Calculated properties

compound	space group	system	functional	remark	mean electron mass [m_e]	measured
cubic perovskite lanthanum aluminium oxide	-	[001], [110] shear strain component = +2.25%	r²SCAN	-	0.55	-
InGaAl2O6	No. 146	under uniaxial strain of +3% in the [11-20] direction	GGA-PBEsol	-	0.28	-
InGaSSe	-	isolated sheet, isotropic in-plane strain of -0.5%	MS2	-	0.22	-
AlB5N6	No. 38	-	LDA	-	0.61	-
AgMg2GaSe4	No. 31	+2.4% biaxial strain parallel to (010)	GGA-PBEsol	-	0.13	-
AlBNAs	No. 160	-	RPBE+D3	-	0.35	-
cesium hexabromostannate(IV)	No. 225	with the lattice vectors of Cs2SnI6	rVV10	-	0.49	-
ZrSi2O6	No. 21	-	GGA-PBEsol	-	0.62	-
CaSn3O4	Cm	-	rev-vdW-DF2	-	0.61	-
lanthanum orthoniobate	No. 115	-	GGA-PBE	doubtful	0.69	-
Zr2SnTiO8	No. 121	-	GGA-PBE	doubtful	0.74	-
molybdenum(IV) selenide	-	isolated sheet, isotropic in-plane strain of +0.75%	LDA	-	0.47	-
wurtzite cadmium(II) selenide	-	-1.2% biaxial strain parallel to (0001)	r²SCAN	-	0.10	unstrained CdSe (wurtzite, P63mc): electron mass = 0.13 m_e (300 K)
K4BiPCl12	No. 166	-	PW91	-	1.34	-
Li2AgCl3	No. 71	-	PW91	-	0.44	-
cubic caesium lead bromide	No. 221	under uniaxial strain of +1.5% in the [110] direction	GGA-PBEsol	doubtful: the result may have an error that comes from the set-up or the analysis	0.20	-
HAlO2	-	isolated sheet	GGA-PBEsol	-	0.66	-
Sc2GaAlN4	R3m	-	mBJ	-	0.54	-
Rb2N2O3Se2S	No. 6	(001)-plane biaxial strain: +1.6%, cell clamped out of plane	GGA-PBEsol	doubtful	1.29	-
InGaO3	No. 194	-	WC	-	0.17	-
Mg2CdZnO4	P4/mmm	-	LDA	-	0.22	-
InGa3Se3S	No. 156	-	PBE+D3(BJ)	-	0.12	-
β-trisilicon tetranitride	-	pressure: 9 GPa	GGA-PBE	-	0.50	Si3N4 (amorphous): electron mass = 0.5 m_e (film, approximate value)
Sn2SiGeO8	No. 71	-	GGA-PBEsol	-	0.20	-